## MgYNi4 in F-43m
GGA-PBEsol results
mean atomic volume: 13.7 A^3/atom